{"compound": "LaMg2", "space_group": "P63/mmc", "method": "anisotropic Eliashberg theory in PBEsol", "superconducting transition temperature from anisotropic Eliashberg theory [K]": 5.8, "experiment": "LaMg2 (C15, Fd-3m): superconducting temperature = 1.05 K"}
{"compound": "Li2 N2 Si1", "space_group": "I-42d", "method": "DFT (r2SCAN)", "calculated energy gap [eV]": 5.11}